First-principles data

ZnP (P-1) by r²SCAN -> root-mean-square displacement of Zn along one axis at 298 K 0.123 Å, root-mean-square displacement of P along one axis at 298 K 0.101 Å